Calculated properties

Crystal	Symmetry	System	Method	Remark	Result
RuAl	Pm-3m	substitutional Nb on the Al sublattice at an anti-phase boundary on (112), displacement vector 1/2[11-1], after lateral displacement from the ideal structure	r2SCAN	-	Bader charge of Nb (on the site nearest the fault plane) 1.00 e; distance from Nb to its nearest atom (on the site nearest the fault plane) 2.544 Å; Bader charge of Nb (far from the fault) 1.37 e; distance from Nb to its nearest atom (far from the fault) 2.615 Å; relaxation volume (far from the fault) 5.4 Å³
hydroxylated α-cristobalite SiO2(101) with 4.9 single silanols per nm²	-	reaction O-H* + SiH3(NSi2H6) → O-SiH3* + disilazane (first ligand exchange), surface cell area 1.63 nm²	HSE06-D3(BJ)//r2SCAN+rVV10	r2SCAN+rVV10 missed its lab check on barriers	activation barrier (from the adsorbed state) 0.87 eV; transition-state energy (relative to the separated reactants) 0.22 eV; reverse barrier (from the adsorbed products) 1.26 eV; overall barrier (largest rise from any state to a later one, desorption included) 0.87 eV
gas-phase DEA reaction MoF4Cl2 + e⁻ → MoF3Cl2 + F⁻	-	-	ωB97M-V//ωB97X-D3(BJ)	not checked against measurements	thermochemical threshold energy at 0 K -0.33 eV
clean molybdenum (110) surface	-	reaction MoO2Cl2 → MoO2Cl* + Cl* at a full inhibitor layer of butylphosphonic acid (bound by BuPO3H2 → PC4H10O3* + ½ H2; 5.9 per nm²), less one molecule per cell,, 1.54 nm² surface unit cell	rev-vdW-DF2//r2SCAN+rVV10	not checked against measurements; the reference layer relaxed to a lower form; the top may be a constrained point on the way into the layer	transition-state energy (relative to the separated reactants) 0.88 eV
cyclo[CH(SiCl)CHCHCHCH](ads) on TiSi(210) (Si-terminated, axis convention b < c < a)	-	-	rev-vdW-DF2	-	net Bader charge on the adsorbate -0.53 e; work function change on adsorption (one adsorbate per 0.97 nm²) -0.36 eV; highest harmonic wavenumber of the adsorbate 3135 cm-1
bare silicon (001) wafer surface, 2×1 reconstructed	-	reaction SbH3(g) → SbH2* + H* (dissociative adsorption) at neighbouring atoms of two dimers in one row (bare Si and bare Si), surface cell area 2.36 nm²	RPBE//r2SCAN+rVV10	r2SCAN+rVV10 missed its lab check on barriers; a state with two lone dangling bonds may have a lower, spin-polarized form	activation barrier (from the adsorbed state) 0.14 eV; transition-state energy (relative to the separated reactants) -0.07 eV; reverse barrier 1.60 eV
a Ge dangling bond (backed by three Ge) near the interface of GeO2 on Ge(001)	-	1.5 Å into the Ge from interface 2, total charge 0, reaction: Ge-H → bare Ge + H in a nearby bond	HSE06	one path at one site in one model; may include a change elsewhere in the stack; the products have a lower arrangement; not checked against measurements	reaction energy (final less initial state) 1.27 eV
β-Si3N4(0001) with 6.0 NH2 and 6.0 NH per nm²	-	Cl atom (in Cl4Mo; bonded to Mo; one of 4 alike) of the adsorbed product of the step N-H* + MoCl5 → N-MoCl4* + HCl, coverage 0.67 per nm²	r2SCAN on r2SCAN+rVV10 geometries	the product may have lower forms	Bader charge of Cl (ground state) -0.58 e; Bader charge of Cl (with the core hole, counting its charge) 0.06 e; adsorbate's gain of Bader electrons with the core hole (which overstates the charge transfer) 0.23; range of the initial-state Cl 2p3/2 shifts over the like atoms (highest less lowest) 0.10 eV